Calculated properties

ordered Ga0.8Al0.2Sb (space group #82), neutral vacancy on the antimony sublattice (next to 4 Ga), 30-site supercell, all Δμ = 0 relative to the elemental phases by DFT (LDA) (remark: doubtful) -> formation energy 3.11 eV
FeCo4Ni2 (space group Cm) by DFT-PBEsol -> volume 10.5 Å³/atom
LaAuZn2 (001) (space group #63), 13.5 Å thin film by DFT-HSE06 -> density of states within about 0.2 eV of the Fermi level 0.547 states/eV per atom
ordered In0.8Ga0.2P0.6As0.4 (space group #44) by PET-OMAD-S (machine-learned potential) -> formation energy -0.22 eV/atom